formula & symmetry & case & theory & γ$_{surf}$ [J m⁻²] \\
\hline
(100)-oriented ScHfAg surface & No. 62 & 9.5 Å thick film & r2SCAN & 1.66 \\